According to r2SCAN+rVV10, FrPdPo (space group C2/m) has a cell volume per atom of 37.4 Å^3/atom. At the r2SCAN+U level, low-temperature 4H-strontium manganite shows a mean Bader effective charge QB of Sr of 1.65 e, a mean Bader effective charge QB of Mn of 1.97 e and a mean Bader effective charge QB of O of -1.21 e.